We ran DFT-PBEsol on Hf3Sc5In [Imm2] and found that its energy of formation is -0.04 eV per atom.

When ScZr4Mg [Cmmm] is calculated with DFT-PBEsol, the energy of formation is 0.04 eV per atom.

When ordered Rb1.5K0.5S [P-4m2] is calculated with WC, the energy of formation is -1.20 eV per atom.

When WIr [P4/nmm] is calculated with DFT-PBEsol, the energy of formation is -0.12 eV per atom.

We ran DFT-PBEsol on MgScMoO4 [Imma] and found that its energy of formation is -2.59 eV per atom.

When Ba2HfTaO6 [Fm-3m] is calculated with hybrid DFT (HSE06) (remark: doubtful: it includes the strain energy of another functional's geometry), the energy of formation is -3.24 eV per atom.

We ran DFT-PBEsol on LiFeZr2O6 [R3] and found that its energy of formation is -2.62 eV per atom.

We ran vdW-DF3-opt1 on Zr2GaC [R-3m] and found that its energy of formation is -0.81 eV per atom.

When Sc4SbTe4 [C2/m] is calculated with PET-MAD-S 1.6 (machine-learned potential), the energy of formation is -1.39 eV per atom.

When Ru4Zn3NiP4 [P-43m] is calculated with DFT (r2SCAN), the energy of formation is -0.23 eV per atom.

When TiPtCoAl [F-43m] is calculated with DFT-PBEsol (remark: not the ground state), the energy of formation is -0.76 eV per atom.

When SrAuSn3 [I4mm] is calculated with DFT (LDA), the energy of formation is -0.50 eV per atom.

When LaIrGa3 [I4mm] is calculated with hybrid DFT (HSE06), the energy of formation is -0.76 eV per atom.

We ran PET-OMat-S (machine-learned potential) on MnFeAl3 [Cmcm] and found that its energy of formation is -0.26 eV per atom.

We ran PET-OMat-S (machine-learned potential) on ordered MgNi2As1.5P0.5 [Amm2] and found that its energy of formation is -0.35 eV per atom.

We ran DFT (r2SCAN) on kesterite-type copper zinc germanium selenide and found that its energy of formation is -0.44 eV per atom.

We ran optB88-vdW on palladium silicide [Immm] and found that its energy of formation is -0.41 eV per atom. Measurements on Pd2Si (P-62m) find a formation enthalpy of -240 kJ/mol, or -0.828 eV/atom (298 K).

We ran SevenNet-0 (machine-learned potential) on K2CdPbO4 [I-42m] and found that its energy of formation is -1.16 eV per atom.

We ran hybrid DFT (HSE06) on NiAu2In4 [R-3m] and found that its energy of formation is -0.19 eV per atom.

When K2NaNbO4 [I-4] is calculated with DFT (LDA) (remark: doubtful: it includes the strain energy of another functional's geometry), the energy of formation is -2.44 eV per atom.

When Ga2AlN2As [P3m1] is calculated with MACE-MPA-0 (machine-learned potential), the energy of formation is -0.46 eV per atom.

We ran DFT (LDA) on ordered SnS0.5Se0.5 [Pmn2_1] and found that its energy of formation is -0.44 eV per atom.

We ran r²SCAN+rVV10 on IrCo3Si4 [R3] (remark: doubtful: it includes the strain energy of another functional's geometry) and found that its energy of formation is -0.53 eV per atom.

When NaPd2H [Fd-3m] is calculated with DFT (LDA), the energy of formation is -0.16 eV per atom.